Calculated properties

crystal	space group	theory	formation enthalpy [eV atom⁻¹]
Cd3Mg2S4Se	Imm2	DFT (PBEsol)	-0.87